Computed values

formula, case, theory, result
GaN(10-10) surface without adsorbates, "reaction B(C2H5)3(g) → B(C2H5)2* + C2H5* (dissociative adsorption; B(C2H5)2 goes to the N atom and C2H5 to the Ga atom) at two top atoms that surface each other across a trough (bare Ga and bare N), surface supercell of 1.32 nm²", r2SCAN+rVV10, Bader charge on the reacting Ga atom in the transition state 1.63 e; Bader charge on the reacting N atom in the transition state -1.77 e; Bader charge on the reacting B atom in the transition state 1.98 e; Bader charge on the reacting C atom in the transition state -0.55 e
otherwise clean mixed-dimer GaP(001)-(2×4) surface, "reaction C2H5* → H* + C2H4(g) (β-hydride elimination; the group's β H atom goes to a surface P atom that is bonded to its site) at the two atoms of one dimer (Ga-C2H5 and bare P), surface supercell of 2.36 nm²", r2SCAN+rVV10, Bader charge on the reacting Ga atom in the transition state 0.61 e; Bader charge on the reacting P atom in the transition state -0.52 e; Bader charge on the reacting H atom in the transition state -0.09 e